PBEsol predicts that the point defect $\mathrm{As_{Si}}$ in hexagonal Nb$_{4}$AlSiC$_{2}$ (P$\bar{6}$m2) (substitution level 1/4) has a density of states within about 0.4 eV of the Fermi energy of 0.369 states/eV per atom.
optB88-vdW gives the point defect $\mathrm{Nb_{Ta}}$ (site 2 of 2) in orthorhombic TaIr (Pmma) (8.33% Nb-doped) a density of states within about 0.4 eV of the Fermi energy of 0.777 states/eV per atom.
AM05 gives the point defect $\mathrm{V_{Ca}}^{×}$ in hexagonal Ca$_{2}$PdCuP$_{2}$ (P$\bar{6}$m2) (periodic cell with 24 atoms) a density of states within about 0.4 eV of the Fermi energy of 0.462 states/eV per atom.
r2SCAN gives the point defect $\mathrm{V_{Al}}^{×}$ (next to 8 Al and 2 Rh) in triclinic LaRhAl$_{11}$ (P$\bar{1}$) (periodic cell with 26 atoms) a density of states within about 0.4 eV of the Fermi energy of 0.374 states/eV per atom.